Calculated properties

At the BLYP+D3(BJ) level, Cs2MgI2Cl2 (space group I4/mmm) shows a static dielectric constant of 10.